{"compound": "argutite (germanium dioxide)", "system": "Al_Ge-V_O associate, charge 0, spin 1/2, about C2v symmetry, nucleus: Ge with 5 O at 1.83 to 1.90 Å, with the most spin, mean of 2 alike", "method": "hybrid DFT (HSE06)", "remark": "this charge is never the stable one", "⁷³Ge quadrupolar coupling constant [MHz]": 19.5, "η": 0.30, "spin-up minus spin-down electron count in the atom's Voronoi cell [electrons]": 0.234, "s-orbital spin population in the atom's PAW sphere [electrons]": 0.060, "l = 1 component of the spin population in the atom's PAW sphere [electrons]": 0.052, "atomic d spin population ρ_d (PAW sphere) [electrons]": 0.013}